Computed values

With r2SCAN, we obtain for GeO4Ti (space group Cc) ((100)-plane biaxial strain: +1%) a calculated smallest direct gap of 4.809 eV.
With PBEsol, we obtain for AlAu2Sr (space group R-3m) a calculated energy gap of 0.0 eV.
With r2SCAN, we obtain for pyrochlore Y2Hf2O7 (space group Fd-3m) a D_calc of 7.514 g/cc, an average distance from each atom to its closest neighbor of 2.120 Å, a unit-cell edge length a of 10.46 Å and an average distance from the Y site to its 8 nearest neighbors of 2.445 Å.
With r2SCAN, we obtain for Se2Te (space group R-3m) a calculated energy gap of 0.2 eV.
Calculations on Ga5PAs3Sb (space group R3m) (+2.25% uniaxial strain along [11-20]) with AM05 yield a strain energy of 3.419 meV atom⁻¹ and a σ (uniaxial, tension positive) of 2.077 GPa.
Calculations on AuTiZn2 (space group F-43m) (in the TiPdZn2 lattice) with vdW-DF yield an average DOS within approximately ±0.2 eV of the Fermi level of 0.521 states/eV per atom and an average Fermi velocity of 3.832 10⁵ m/s.
With LDA, we obtain for HfS3Se3Sn2 (space group R3) (remark: doubtful: the gap is so narrow that the bands may be inverted) an electron effective mass m* of 0.48 m_e.
Calculations on C4Ca3Co (space group C2/m) (ε_biax = +1% in the (100) plane, all other strains zero) with PET-OMat-S (machine-learned potential) (remark: doubtful: it relaxed to a cell whose proportions differ from the given one's by over 8%) yield a lowest zone-center optical phonon frequency (negative if imaginary) of 99.61 1/cm.
Calculations on CaCu3Sc2 (space group P4/mmm) with HSE06 yield an E_f of -0.2 eV per atom.
With PBEsol, we obtain for GePb2Sn (space group R-3m) an E_f of 0.2 eV per atom.
Calculations on BaSr3Al8 (space group P3m1) with r2SCAN yield a D_calc of 3.521 g/cc, an average distance from each atom to its closest neighbor of 3.086 Å, a unit-cell edge length a of 5.929 Å, a unit-cell edge length c of 9.544 Å and an average distance from the Sr site to its 16 nearest neighbors of 3.493 Å.
Calculations on AlIn2Mg (space group I-4m2) ((001)-plane biaxial strain: +3%) with MACE-MPA-0 (machine-learned potential) (remark: without LO-TO splitting) yield a highest-frequency Γ mode without LO–TO splitting of 177 1/cm.
With HISS, we obtain for AgAlI6Rb2 (space group Fm-3m) a calculated energy gap of 1.2 eV.
With HSE06, we obtain for Cu2MgPt (space group P4/mmm) an average DOS within approximately ±0.2 eV of the Fermi level of 0.177 states/eV per atom and an average Fermi velocity of 9.995 10⁵ m/s.
Calculations on CuNiP2 (space group P-3m1) with LDA yield an average DOS within approximately ±0.4 eV of the Fermi level of 0.354 states/eV per atom.
Calculations on Zr2PbGeS6Se2 (space group Cm) (at 1.5 GPa) with r2SCAN+D3(BJ) yield an atomic volume of 22 Å³ per atom.